{"formula": "In3MoO7", "sg": "P2_1, monoclinic", "xc": "derived from Berry phases for the Born charges (r2SCAN+U)", "max. principal BEC of Mo [e]": 7.62}
{"formula": "Cs2Fe2ZrMo6O24", "sg": "P-1, triclinic", "xc": "derived from Berry phases for the Born charges (r2SCAN+U)", "max. principal BEC of Mo [e]": 5.27}
{"formula": "LiMo2O4", "sg": "Imma", "xc": "derived from Berry phases for the Born charges (r2SCAN+U)", "max. principal BEC of Mo [e]": 8.22}
{"formula": "α-MnMoO4", "sg": "C2/m, monoclinic", "xc": "derived from Berry phases for the Born charges (r2SCAN+U)", "max. principal BEC of Mo [e]": 4.53}
{"formula": "Gd2Mo3O12", "sg": "C2/c, monoclinic", "xc": "derived from Berry phases for the Born charges (r2SCAN+U)", "max. principal BEC of Mo [e]": 5.87}
{"formula": "AgFeMo2O8", "sg": "P2/c, monoclinic", "xc": "derived from Berry phases for the Born charges (r2SCAN+U)", "max. principal BEC of Mo [e]": 7.70}
{"formula": "V3MoO6", "sg": "R3, rhombohedral", "xc": "derived from Berry phases for the Born charges (r2SCAN+U)", "max. principal BEC of Mo [e]": 3.40}